{"formula": "amorphous In-Ga-Zn-O (In:Ga:Zn = 2:1:1)", "case": "Ga atom (bonded to 4 O; 3.77 Å from the defect) at interstitial H (charge -1; as H on metal; nearest metals Ga at 1.5 Å, In at 2.3 Å, In at 2.9 Å, In at 3.1 Å and In at 3.3 Å)", "xc": "DFT-r2SCAN", "remark": "not checked against measurements; a learned potential made the glass; usually not the lowest form at this charge; includes a lasting rearrangement of the glass; without the cell's charged background, about 0.2 eV higher per unit of positive charge; with the core hole its sign may differ", "initial-state Ga 1s binding-energy shift (relative to its element's mean in the defect-free film) [eV]": 0.00, "initial-state Ga 1s binding-energy shift (relative to the same atom without the defect) [eV]": 0.12}
{"formula": "hydroxylated m-ZrO2(-111), bridging OH coverage 4.5 nm⁻²", "case": "reaction [C5H7O2]* + Ru(EtCp)2 → EtCp* + [C5H7O2]Ru(EtCp)* (Ru(EtCp)2 = bis(ethylcyclopentadienyl)ruthenium) at a full inhibitor layer of acetylacetone (enol) (bound by Hacac + OH* → C5H7O2* + H2O; 3.0 per nm²), in-plane cell area 1.33 nm², pressure of the gas 10 Pa", "xc": "transition-state theory on rev-vdW-DF2//r2SCAN+rVV10", "remark": "not checked against measurements; from a constrained structure, not a true saddle; the final products' energy is unknown; with estimated vibrations", "log10 of the net rate per site in s⁻¹, ignoring competing reactions (150 °C)": -68.2, "log10 of the net rate per site in s⁻¹, ignoring competing reactions (250 °C)": -55.5, "log10 of the net rate per site in s⁻¹, ignoring competing reactions (350 °C)": -46.9}
{"formula": "the gas-phase dissociative ionization e⁻ + Me2S2 → CH3SS⁺ + CH3 + 2 e⁻", "case": "parent molecule: dimethyl disulfide", "xc": "PBE0-D3(BJ)//ωB97X-D3(BJ)", "remark": "not checked against measurements", "thermochemical threshold energy at 0 K [eV]": 11.14}
{"formula": "6-atom Ag cluster on TiN(111) terminated by a complete F layer at the positions of the next N layer", "case": "adsorbed without reacting with the surface", "xc": "DFT-PBEsol", "remark": "the same calculation in r2SCAN+rVV10 missed its lab check; a larger cell may hold a lower, longer shape; an idealized termination", "energy of the heaped or upright form less the flat-lying form [eV]": 0.15}
{"formula": "vicinal 4H-SiC(0001) surface with bilayer steps and H termination", "case": "reaction CH4(g) + H* → CH3* + H2(g) (exchange with a surface group; the two bonds swap partners) at a surface C atom at a step's edge, 2.62 nm² surface cell", "xc": "r2SCAN+rVV10", "remark": "not checked against measurements", "adsorption energy before reaction (negative if bound) [eV]": -0.14, "reaction energy (from the separated reactants to the separated products) [eV]": 1.23}
{"formula": "gas-phase ion-pair formation e⁻ + RuEt → Ru⁻ + C2H5⁺ + e⁻", "xc": "ωB97M-V//ωB97X-D3(BJ)", "remark": "not checked against measurements; a species has a lower, rearranged form; an atom's spin-orbit lowering may be too small", "thermochemical threshold energy at 0 K [eV]": 9.19}
{"formula": "B20 ruthenium monosilicide", "case": "B at an interstitial site (B_i), chemical potentials referenced to the elemental phases", "xc": "rev-vdW-DF2 with HSE06 band edges", "remark": "an unsure finite-size correction; a lower state may be missing; not checked against measurements", "formation energy with Fermi level in mid gap [eV]": 2.54, "most stable charge with Fermi level in mid gap [e]": 3}
{"formula": "amorphous HfO2 on amorphous InGa3Zn2O8", "case": "Zn atom (bonded to 4 O at 1.88 to 2.13 Å; 2.2 Å from the defect's centre; 4.3 Å into the amorphous InGa3Zn2O8 from the interface) at an O vacancy (charge +2; 2.5 Å into the amorphous InGa3Zn2O8 from the interface) in a stack", "xc": "r2SCAN ΔSCF on HSE06 geometries", "remark": "atoms' shifts narrowly missed their lab check; one small model of the interface; includes a wider rearrangement of the stack", "core-level Zn 2p binding-energy shift (relative to the mean line inside the amorphous InGa3Zn2O8 without the defect) [eV]": 1.04}